compound	system	theory	remark	result
interstitial O near the interface of amorphous HfO2 on amorphous InGaZn4O7	1.2 Å into the amorphous HfO2 from interface 1, bonded to 2 O at charge +2, bonded to 2 Hf + 1 Zn at charge -2	HSE	one site in one model; the glass itself may hold the carrier; includes a wider rearrangement of the stack; the defect moves or rebonds away from this site; this method missed its lab check	ε(0/-2) − E_VBM, a-InGaZn4O7 1.95 eV; Ec − E(0/-2), amorphous InGaZn4O7 0.52 eV; ε(0/-2) − E_VBM, a-HfO2 1.69 eV; Ec − E(0/-2), amorphous HfO2 3.87 eV
near-interface oxygen vacancy in a-Al2O3/a-InGaZn4O7	site in the amorphous Al2O3 film, 0.4 Å off interface 2, bonds to 2 aluminum and 1 indium	TASK	one site in one model; one charge is only metastable; a nearby site is lower; a lower state of another sort isn't counted; includes a wider rearrangement of the stack; not converged with the cell's size; an unsure charge correction; a lower structure may be missing; the same calculation in HSE06 missed its lab check	ε(+2/+1) − E_VBM, a-InGaZn4O7 2.41 eV